DFT results

tetragonal Zn$_3$TeN$_4$ [I-42m] by r2SCAN+D3(BJ)+SOC -> formation energy 0.12 eV/atom
trigonal PdAu$_2$InSb [P3m1], in the PdNi$_2$InSb lattice by HSE06 -> calculated band gap 0.00 eV
tetragonal Al$_4$CO$_4$ [I-4] by SevenNet-l3i5+D3(BJ) (machine-learned potential) -> formation energy -2.27 eV/atom [experimental value: Al4CO4 (phase not stated): formation enthalpy -557.8 kcal/mol, or -2.688 eV/atom (298 K, critically assessed value)]
LaCoH6 [R-3m] by PBE0 -> calculated band gap 3.84 eV
TaMoSiC3 [P3m1] by LDA -> density of states within about 0.2 eV of the Fermi level 0.530 states/eV per atom
rhombohedral NaGeCl$_3$ [R3c] by GAM (remark: without LO-TO splitting) -> highest zone-center phonon 281 cm-1
trigonal W$_4$S$_5$Se$_3$ [P3m1], at p = 1 GPa by GFN1-xTB (tight binding) -> volume 17.3 Å³/atom
Hf2SnNbO8 [Cmm2] by HSE06 -> calculated band gap 0.00 eV
tetragonal SrMg$_2$PtCd [I4mm], in the SrMg$_2$PtIn lattice by HSE06 -> calculated band gap 0.00 eV
Zr2SSeTe2 [P3m1] by vdW-DF3-opt2 -> volume 26.8 Å³/atom
monoclinic In$_2$Ge$_2$O$_7$, +0.5% isotropic strain within the (001) plane by GAM -> calculated smallest direct gap 1.832 eV [experimental value: unstrained In2Ge2O7 (C2/m): band gap 4.43 eV]
monoclinic In$_2$Al$_2$N$_3$As [Pm] by PET-MAD-S 1.6 (machine-learned potential) -> volume 15.2 Å³/atom
LiRbTe [F-43m] by r2SCAN+rVV10 (remark: doubtful) -> hole mass (harmonic mean over directions) 6.615 m_e
rhombohedral Zr$_2$GaC [R-3m] by LAK -> calculated band gap 0.00 eV
BaPd2Cu3 [P6/mmm] by SG4 -> density of states within about 0.2 eV of the Fermi level 0.306 states/eV per atom
triclinic CaLaZnNbO$_6$ [P1] by HSE06 -> lowest optical phonon at the zone centre (negative if imaginary) 54.53 cm⁻¹